Crystal & Space group & System & Method & Minimum Ir–N interatomic distance in charge state -1 [Å] & Ir displacement from the ideal lattice site, charge state -1 [Å] & Minimum Ir–N interatomic distance in charge state -2 [Å] & Ir displacement from the ideal lattice site, charge state -2 [Å] & Minimum Ir–N interatomic distance in charge state -3 [Å] & Ir displacement from the ideal lattice site, charge state -3 [Å] \\
\hline
monoclinic Al7BN8 & Cm, no. 8 & Ir_B defect, alloy with an ordered atomic arrangement & HSE06 & 2.13 & 0.08 & 2.14 & 0.37 & 2.19 & 0.53 \\